Computed values

We ran N12 on AsBaK (space group P-62m, no. 189) and found that its elastic stiffness constant C13 is 13.08 GPa, its elastic stiffness constant C33 is 48.07 GPa, its elastic stiffness constant C44 is 13.40 GPa, its VRH Poisson's ratio is 0.289, its longitudinal wave velocity of the polycrystalline aggregate is 3.140 km/s and its transverse acoustic velocity v_T in polycrystalline form is 1.712 km/s. When HgInPdPt (space group Pmmm, no. 47) (at 8 GPa) is calculated with SCAN+rVV10, the average DOS within approximately ±0.2 eV of the Fermi level is 0.398 states/eV per atom and the mean Fermi speed is 7.240 10⁵ m/s. We ran DFT-PBEsol on Cu3Au-type InNi3 (+4.5% shear strain between [001] and [110]) and found that its net magnetic moment μ is 0.17 μ_B/atom. When HgPbSe2 (space group I-42d, no. 122) is calculated with PET-MAD-S 1.6 (machine-learned potential) (remark: without LO-TO splitting), the highest-frequency Γ mode without LO–TO splitting is 161 1/cm. We ran hybrid DFT (HSE06) on CsLi2Na2Rb3Te4 (space group Fmm2, no. 42) and found that its ρ_calc is 3.676 g cm⁻³, its mean distance to the closest neighbouring atom is 3.270 Å, its a is 10.25 Å, its cell length b is 10.27 Å, its lattice constant c is 16.48 Å and its avg. NN distance at the Cs site (9 neighbors) is 3.836 Å. When InGaTi5Sb7 (space group R3m) is calculated with DFT (r2SCAN), the E_f is -0.12 eV/atom. When Co2NbTi3 (space group P4/mmm, no. 123) is calculated with PET-OMat-S (machine-learned potential), the elastic stiffness constant C44 is 59.38 GPa, the VRH Poisson's ratio is 0.367, the longitudinal wave velocity of the polycrystalline aggregate is 5.569 km/s, the transverse acoustic velocity v_T in polycrystalline form is 2.550 km/s and the Debye temperature (elastic) is 349.5 K. We ran r2SCAN+D3(BJ) on S8SnVW2 (space group Imm2, no. 44) and found that its net magnetic moment μ is 0.10 μ_B/atom. When In6Ga2N (space group Fm-3m) (on the lattice of Sc6Ga2N) is calculated with vdW-DF-cx (remark: doubtful), the average DOS within approximately ±0.2 eV of the Fermi level is 0.281 states/eV per atom. We ran MS2 on Al6IrNb4Rh (space group P-3m1, no. 164) and found that its average DOS within approximately ±0.4 eV of the Fermi level is 0.545 states/eV per atom. We ran AM05+U on FeIO6Rb (space group P312, no. 149) (at 20 GPa) and found that its net magnetic moment μ is 0.44 μ_B/atom. We ran PBEsol+SOC on yttrium oxytelluride (Y2O2Te) (space group I4/mmm, no. 139) and found that its calculated direct band gap is 1.971 eV. When PdPt5 (space group C2/m, no. 12) is calculated with SG4, the average DOS within approximately ±0.2 eV of the Fermi level is 1.757 states/eV per atom. We ran PET-OMat-S (machine-learned potential) on Ba2CoLiN (space group P4/mmm, no. 123) (on the lattice of Ba2CoAgN) and found that its elastic stiffness constant C44 is 16.02 GPa, its VRH Poisson's ratio is 0.335, its longitudinal wave velocity of the polycrystalline aggregate is 3.889 km/s, its transverse acoustic velocity v_T in polycrystalline form is 1.936 km/s and its Debye temperature (elastic) is 222.8 K. We ran DFT (LDA) on GaNiPdPt (space group P4/nmm, no. 129) (remark: doubtful: it includes the strain energy of another functional's geometry) and found that its E_f is -0.44 eV/atom. When Br6C6 (space group P2_1/c, no. 14) (+0.75% biaxial strain in the (100) plane) is calculated with rVV10, the cell volume per atom is 20.8 A^3/atom.